Simulation summary

orthorhombic ZrNi5 (Cmmm, #65)
functional: r²SCAN
calculated density: 8.848 g cm⁻³
mean nearest-neighbour distance: 2.492 Å
unit-cell parameter a: 3.665 Å
unit-cell edge length b: 10.72 Å
lattice parameter c: 3.677 Å
mean Ni-site bond distance (CN = 12): 2.566 Å

tetragonal W3Al4 (I4/mmm, #139)
functional: GGA-PBEsol
calculated density: 10.31 g cm⁻³
mean nearest-neighbour distance: 2.688 Å
unit-cell parameter a: 3.217 Å
lattice parameter c: 20.52 Å
mean first-shell distance at the Al site: 2.836 Å